gaseous BO2, name: boron dioxide by binary-encounter-Bethe (BEB) theory on G0W0 levels//ωB97X-D3(BJ) (remark: not checked against measurements) => Maxwellian EII rate coefficient at kT_e = 2 eV 2e-17 m³/s, Maxwellian EII rate coefficient at kT_e = 3 eV 3e-16 m³/s, Maxwellian EII rate coefficient at kT_e = 5 eV 3.1e-15 m³/s, Maxwellian EII rate coefficient at kT_e = 10 eV 2.2e-14 m³/s
gaseous IrCp(thf), name: (cyclopentadienyl)(tetrahydrofuran)iridium by binary-encounter-Bethe (BEB) theory on G0W0 levels//ωB97X-D3(BJ) (remark: not checked against measurements; a ground state's spin is unsure) => Maxwellian EII rate coefficient at kT_e = 2 eV 4.8e-15 m³/s, Maxwellian EII rate coefficient at kT_e = 3 eV 2e-14 m³/s, Maxwellian EII rate coefficient at kT_e = 5 eV 8.2e-14 m³/s, Maxwellian EII rate coefficient at kT_e = 10 eV 3.1e-13 m³/s